First-principles data

InSb3Se3Te3 in Cm by MACE-MPA-0+D3(BJ) (machine-learned potential) (remark: without LO-TO splitting) -> highest-frequency Γ mode without LO–TO splitting 185 cm⁻¹
Mg2ZnS3 in I-4m2 by PET-OMAD-S (machine-learned potential) -> volume 21.4 Å^3/atom
BaFe2Se3 in Pnma by SevenNet-0 (machine-learned potential) (remark: not the ground state) -> E_f -0.86 eV atom⁻¹
ordered Al0.5Ga0.5Cl3 in C2 by DFT (LDA) -> volume 21.2 Å^3/atom
(11-20)-oriented RhCo surface in P-6m2, 5.3 Å thick layer by DFT-PBE -> average nearest-neighbor distance ⟨d_NN⟩ 2.468 Å, extent of the slab's atomic coordinates along the surface normal 4.030 Å, shortest interatomic distance 2.413 Å
ordered Sc0.8In0.2N in I4/m by AM05 (remark: doubtful: it includes the strain energy of another functional's geometry) -> E_f -1.49 eV atom⁻¹
In3GaSe4 in Pm by PBE+D3(BJ) -> theoretical min. direct gap 0.296 eV
CdZn2S3 in P3m1 by HSE06@PBE -> theoretical largest spacing between adjacent energy levels near the Fermi level 2.365 eV, theoretical ε(lowest unoccupied) − ε(highest occupied) 2.365 eV
HfZrSi2O8 in I-4m2, antimony atom occupying a silicon lattice site (site 2 of 2), x_Sb = 16.7% by DFT-PBEsol (remark: doubtful) -> total spin moment per cell 0.375 μB, maximum spin magnetic moment on a single atom 0.077 μB
GeBi4Te7 in P-3m1 by rev-vdW-DF2 -> theoretical largest spacing between adjacent energy levels near the Fermi level 0.393 eV, theoretical ε(lowest unoccupied) − ε(highest occupied) 0.393 eV [experiment: band gap 0.21 eV (electrical resistivity)]
GeSi2C3 in Cm, neutral silicon-site vacancy (site 3 of 4), 36-atom host supercell, chemical potentials taken from the elemental phases by rSCAN (remark: doubtful: it includes the strain energy of another functional's geometry) -> ΔE_f 1.40 eV
3R-copper(I) aluminate, germanium atom occupying an aluminum lattice site, biaxial ε_∥ = +0.8% on (0001), doping level 1/7 by DFT-PBEsol -> energy of substitution 5.50 eV
In7As6Sb in I-4m2 by PW91 (remark: doubtful: it includes the strain energy of another functional's geometry) -> E_f -0.21 eV atom⁻¹
MoGeSi in I4mm, tungsten atom occupying a molybdenum lattice site, sublattice concentration 1/9 by DFT-PBEsol -> mean density of states in a window of roughly ±0.4 eV centred on E_F 0.181 states/eV per atom
(110)-oriented B2 cobalt monoaluminide surface, 10.1 Å thick layer by EAM (force field) -> surface energy per unit area 2.84 J m-2
gallium(III) antimonide-I by DFT (LDA) -> a-axis lattice constant 6.056 Å, volumetric mass density 5.727 g cm⁻³, average nearest-neighbor distance ⟨d_NN⟩ 2.622 Å, average distance between Ga and its 4 nearest neighbours 2.622 Å [experiment: a = 6.09 Å (cubic, single crystal), density 5610 kg/m³ (zincblende, 298 K)]
Ba4SO3 in Pm-3m by r²SCAN+D3(BJ) (remark: doubtful: it includes the strain energy of another functional's geometry) -> formation energy referenced to the Fm-3m phases of BaO and BaS 202.3 meV/atom
ordered AlP0.5As0.5 in Pm by DFT-r2SCAN -> E_f -0.69 eV atom⁻¹
SnGeBr2I2 in P2/m, sheet, 1 layer by rVV10 -> cleavage energy 0.26 J m-2
Ga2Al2GeO8 in C2/m by HSE06@PBE -> theoretical largest spacing between adjacent energy levels near the Fermi level 4.604 eV, theoretical ε(lowest unoccupied) − ε(highest occupied) 4.604 eV
H4MgMnO4, atomically thin sheet by DFT-r2SCAN (remark: not the ground state) -> electron affinity χ 0.98 eV
LiOH (anhydrous lithium hydroxide), neutral hydrogen-site vacancy in a sheet, 24-site supercell by PBE+D3(BJ) (remark: doubtful) -> E_vac − E_VBM 5.41 eV
AlBN2, atomically thin sheet by PBE+D4 -> theoretical largest spacing between adjacent energy levels near the Fermi level 3.330 eV, theoretical ε(lowest unoccupied) − ε(highest occupied) 3.330 eV
NbSSe, bismuth atom occupying a niobium lattice site in a sheet, x_Bi = 14.3% by DFT-PBEsol -> height difference Δz between the highest and lowest atoms 3.279 Å, mean dopant–neighbour distance over the 6 closest atoms 2.803 Å, areal strain based on area per atom 5.335 %
HfZrO4 in P21/m, neutral O vacancy (site 2 of 4), 24-atom cell, from the pure elements by DFT-PBEsol -> ΔE_f 5.96 eV
Sc2GaBAl4N8 in I-4m2 by DFT (LDA) -> electron effective mass 0.82 mₑ
AgPb, film with its surfaces parallel to the (110) planes, thickness ≈ 13 Å, Au substituted for the outermost Ag by BLYP -> E_vac − E_F 3.80 eV
In (indium metal) in Im-3m, (110)-oriented surface, 13.5 Å thick layer by PET-OMat-S (machine-learned potential) -> surface energy per unit area 0.27 J m-2 [experiment: In (I4/mmm): mean surface energy 0.63 J/m² (generally measured just below the melting point)]
PtSSe in C2/m, atomically thin sheet, 3-layer by rev-vdW-DF2 -> electron affinity χ 5.04 eV
Ta3Al5 in P4/mmm, Si substituting for Al (next to 8 Al and 4 Ta), 5% Si by SCAN -> mean density of states in a window of roughly ±0.4 eV centred on E_F 0.423 states/eV per atom
(100)-oriented MnP-type chromium monophosphide surface, 10.6 Å thick layer by DFT-PBEsol (remark: doubtful) -> E_vac − E_F 4.98 eV
WTaS3Se in P3m1, neutral antisite sulfur on the tantalum sublattice (next to 6 S), 36-site supercell by r²SCAN+D3(BJ)-ATM+SOC -> mean density of states in a window of roughly ±0.4 eV centred on E_F 0.259 states/eV per atom